1. C14H14Cl2HgN2O [P-1, #2]: PBEsol+D3(BJ) (remark: doubtful) hole eff. mass (directional harmonic avg.) 3.019 m_e
2. C8H6I4 [P-1, #2]: TASK hole eff. mass (directional harmonic avg.) 1.258 m_e
3. C5H8BrIN2OTe [P-1, #2]: rVV10 (remark: doubtful) hole eff. mass (directional harmonic avg.) 3.439 m_e
4. dimorphite (As4S3) [Pnma], at 0.5 GPa: rev-vdW-DF2 hole eff. mass (directional harmonic avg.) 0.716 m_e
5. Ge1 Mg3 O4 [R-3m, #166]: PBEsol+U (remark: doubtful) hole eff. mass (directional harmonic avg.) 3.574 m_e
6. Mg7S5Se2 [R-3m]: DFT (r2SCAN) hole eff. mass (directional harmonic avg.) 0.567 m_e
7. Mg2C [Fm-3m], -2.25% biaxial strain in the (001) plane, other dimensions held: optB88-vdW hole eff. mass (directional harmonic avg.) 0.664 m_e
8. ZrSnS2Se2 [P3m1], +2.4% biaxial strain in the (0001) plane, other dimensions held: r2SCAN+D3(BJ) hole eff. mass (directional harmonic avg.) 0.775 m_e, strain-induced change in total energy 12.75 meV atom⁻¹, average of the two in-plane principal stresses (tension taken as positive) 3.394 GPa
9. Hf3 O10 Sr4 [I4/mmm, #139], -0.5% biaxial strain parallel to (110): DFT (PBEsol) hole eff. mass (directional harmonic avg.) 1.329 m_e, strain-induced change in total energy 0.738 meV atom⁻¹, average of the two in-plane principal stresses (tension taken as positive) -1.459 GPa
10. Cl10 K1 Li1 Sn4 [I422, #97]: revTPSS (remark: doubtful) hole eff. mass (directional harmonic avg.) 1.252 m_e
11. KNbO3 [P4mm], -2% biaxial strain in the (110) plane: DFT (r2SCAN) (remark: doubtful) hole eff. mass (directional harmonic avg.) 1.458 m_e
12. Ir2 Nb1 Sb2 Y1 [Pmn2_1, #31]: mBEEF hole eff. mass (directional harmonic avg.) 0.754 m_e
13. Br6 Ga1 Sb1 [R-3, #148]: DFT (PBEsol) hole eff. mass (directional harmonic avg.) 0.995 m_e
14. Ca3 O12 Sr1 Ti4 [Amm2, #38]: DFT (PBEsol) hole eff. mass (directional harmonic avg.) 1.584 m_e
15. C8H10N2 [P2_1/c, #14], at a pressure of 8 GPa: optB88-vdW hole eff. mass (directional harmonic avg.) 1.276 m_e
16. CuPN2 [I-42d], -2.4% uniaxial strain along [001]: mBJ (remark: doubtful) hole eff. mass (directional harmonic avg.) 3.372 m_e
17. La1 S2 Tl1 [R-3m, #166]: WC hole eff. mass (directional harmonic avg.) 0.423 m_e
18. Al2 Li2 S6 Si1 [Cc, #9]: SOGGA (remark: doubtful) hole eff. mass (directional harmonic avg.) 0.943 m_e
19. Be3 Hg1 Se7 Zn3 [R3m, #160], with the lattice vectors of Be3HgZn3S7: DFT (r2SCAN) hole eff. mass (directional harmonic avg.) 0.575 m_e
20. C10H8BrAs3O2 [P2_1/m, #11]: r2SCAN+D3(BJ) hole eff. mass (directional harmonic avg.) 1.384 m_e
21. Li3 O4 P1 [I-42m, #121]: WC (remark: doubtful) hole eff. mass (directional harmonic avg.) 4.227 m_e
22. C3H5AuClN [P2_1/m, #11], at a pressure of 2 GPa: HSE06+D3 (remark: doubtful: two programs disagree under rVV10) hole eff. mass (directional harmonic avg.) 2.658 m_e
23. alpha-GeSe, uniaxially strained by +1.5% along [010]: rev-vdW-DF2 hole eff. mass (directional harmonic avg.) 0.316 m_e, strain-induced change in total energy 0.743 meV atom⁻¹, uniaxial normal stress (compression negative) 0.648 GPa
24. Ge1 Mn2 Se4 [I-42m, #121], ε = -2.4% along [001], all other strain components zero: DFT (PBEsol) (remark: doubtful) hole eff. mass (directional harmonic avg.) 2.248 m_e